Simulation summary

[DFT-LDA] orthorhombic Y₂RhNi₃Ga₄ [C222, orthorhombic], iron-for-nickel substitution (4-fold site), site fraction 1/9 (remark: doubtful: it includes the strain energy of another functional's geometry): substitution energy = 0.93 eV
[r²SCAN+rVV10] trigonal Nb₂MoCN₂ [P3m1, trigonal], neutral missing carbon atom, pure-element reservoirs, 24-atom supercell: formation energy = 3.05 eV